Formula & Space group & System & Theory & Remark & Result \\
\hline
α-cristobalite SiO$_{2}$(101) slab with Si-H coverage of 4.9/nm² & - & O atom (in HO2; bonded to O, and to Si of the surface) of reacted O2 (turned into HO2 (with H from the slab, on Si)), adsorption density 0.61 nm⁻² & r2SCAN ΔSCF on r2SCAN+rVV10 geometries & its lab check passed, but had no case like this; other products may be lower; less sure, as electrons probably drifted into a level that the hole pulls down & core-level O 1s binding energy (from the vacuum level of the adsorbate-free surface, calibrated to one measured line) 538.98 eV; core-level O 1s binding-energy shift (relative to the substrate's own line) 1.25 eV; final-state (screening) part of the O 1s shift (relative to the substrate's own line) 0.06 eV \\
amorphous phase of In-Ga-Zn-O with 4:1:1 cation stoichiometry & - & O atom (bonded to 4 In; 3.17 Å from the defect) at interstitial H (charge +1; as a hydroxyl; nearest metals Zn at 2.5 Å, In at 2.6 Å, In at 2.6 Å, In at 3.3 Å and Zn at 3.4 Å) & LAK on r2SCAN geometries & such values missed their lab check; a learned potential made the glass & quadrupole coupling C_Q of ¹⁷O -1.50 MHz \\
h-BN & P6$_{3}$/mmc & defect pair of a Si substitutional on B and a B vacancy (Si$_{B}$–V$_{B}$), at the measured lattice, charge -3, spin 1/2, about C1 symmetry, nucleus: Si with 3 N at 1.69 to 1.80 Å, part of the defect and with the most spin & HSE06 & - & net spin on the atom (in its Voronoi cell) 0.553 electrons; net s spin on the atom (in its PAW sphere) 0.080 electrons; net p spin on the atom (in its PAW sphere) 0.169 electrons; net d spin on the atom (in its PAW sphere) 0.016 electrons \\
SiF$_{2}$(ads) on HfSi(210) (Si-term., b < c < a) & - & - & rev-vdW-DF2 & - & zero-point energy change on adsorption 0.04 eV; net Bader charge on the adsorbate -0.50 e; work function change on adsorption (one adsorbate per 1.07 nm²) 0.35 eV; highest harmonic wavenumber of the adsorbate 831 cm-1 \\